HSE gives O interstitial near the amorphous Al<sub>2</sub>O<sub>3</sub>/amorphous SiO<sub>2</sub> interface (located 5.6 Å inside the amorphous SiO<sub>2</sub> layer from interface 1, coordinated by 1 O + 1 Si at charge +1 and by 2 Si at charge -2) (remark: one site in one model) a spin-only total magnetic moment of the supercell, charge state -2 of 0.00 Bohr magnetons, a shortest bond length of the O atom, to Si, charge state -2 of 1.617 Å and a partial charge of the oxygen atom from intrinsic atomic orbitals, charge state -2 of -0.93 e. r2SCAN + one-dimensional multiphonon theory with HSE06 coupling gives Mn on Ti's site in tetragonal SrTiO3 [I4/mcm] (net spin 4 μB at charge -1 and 5 μB at charge -2) (remark: the carrier changes its orbital on the way; one charge would lose its carrier to a band; depends on the cell's size; may include a distortion of the host itself; from an extrapolated curve; other routes probably dominate; such values missed their lab check badly, and real capture can be far faster) a direct multiphonon hole capture cross-section at 300 K, charge state -2 of 2.2e-20 cm². HSE06-D3(BJ)//r2SCAN+rVV10 gives the etch step *AsH2 + *AsH → *As + AsH3(g) (AsH3 forming from AsH2 and a neighbouring AsH; once the site has reacted with 3 HBr) on pristine GaAs(110) (1.35 nm² surface cell) (remark: its k-points omit Γ, so the gap may be too wide) a computed band gap of the thin slab at the transition state, including surface states of 2.07 eV. r²SCAN gives H interstitial near the amorphous La<sub>2</sub>O<sub>3</sub>/amorphous SiO<sub>2</sub> interface (1.6 Å deep in amorphous La<sub>2</sub>O<sub>3</sub> measured from interface 2, +1 state with 1 La and 1 O neighbours, -1 state with 4 La neighbours, E<sub>F</sub> = E<sub>VBM</sub> of a-La<sub>2</sub>O<sub>3</sub>, relative to free H<sub>2</sub> molecules) (remark: one site in one model; includes a wider rearrangement of the stack; not converged with the cell's size; its depth differs with its charge; not checked against measurements) a formation energy of the -1 charge state of 2.32 eV.